Computed values

At the HSE06 level, substitutional arsenic on the gallium site (As<sub>Ga</sub>) in wurtzite gallium mononitride (charge +1, spin 1/2, about C3v symmetry, nucleus: Ga with 4 N at 1.93 to 1.99 Å, 5.17 Å from the atom with the most spin, mean of 3 alike) (remark: this charge is never the stable one; the isotropic part lacks core polarization) shows a principal value of A(⁶⁹Ga) closest to zero of 26.2 MHz, a middle principal value of A(⁶⁹Ga) by magnitude of 26.2 MHz and a largest-magnitude principal value of the ⁶⁹Ga hyperfine tensor of 37.0 MHz.
According to HSE06, the gallium vacancy (V<sub>Ga</sub>) in β-gallia (charge -1, spin 1, on the Ga site with 4 O at a mean 1.84 Å, about C2h symmetry, nucleus: Ga with 6 O at 1.97 to 2.03 Å, part of the defect, 3.72 Å from the atom with the most spin) (remark: the isotropic part lacks core polarization) has a principal value of A(⁶⁹Ga) closest to zero of -1.07 MHz, a middle principal value of A(⁶⁹Ga) by magnitude of -2.18 MHz and a largest-magnitude principal value of the ⁶⁹Ga hyperfine tensor of -2.22 MHz.
At the HSE06 level, substitutional platinum on the gallium site (Pt<sub>Ga</sub>) in indium gallium zinc oxide (P2/m, #10) (Ga and Zn ordered in rows, charge 0, spin 1/2, about Cs symmetry, nucleus: Ga with 5 O at 1.91 to 2.02 Å, 3.14 Å from the atom with the most spin) (remark: the isotropic part lacks core polarization) shows a principal value of A(⁶⁹Ga) closest to zero of -26.5 MHz, a middle principal value of A(⁶⁹Ga) by magnitude of -27.4 MHz and a largest-magnitude principal value of the ⁶⁹Ga hyperfine tensor of -27.6 MHz.